When CoLa₅O₁₆Re₃ in #2 is calculated with r2SCAN+U, the electron effective mass m* is 10.00 m_0.
We ran DFT-r2SCAN on RuScSn₂ in #139 and found that its reflectivity at 450 nm is 59 %, its reflectivity at 550 nm is 60 %, its reflectivity at 633 nm is 60 % and its reflectivity at 650 nm is 60 %.
When Li9Ge4 in Cmcm is calculated with DFT-r2SCAN (remark: metallic, and in good metals electrons carry most of the heat), the B/G ratio is 1.19, the longitudinal acoustic velocity is 5.11 km/s, the shear-wave speed cs is 3.22 km/s, the average elastic wave velocity vm is 3.54 km/s, the Debye characteristic temperature is 423 K and the κL,min is 1.0 W/(m K).
When Mg₅Pt₆Y in #10 is calculated with DFT-r2SCAN, the shortest Mg–Pt distance is 2.73 Å and the shortest Y–Pt distance is 2.84 Å.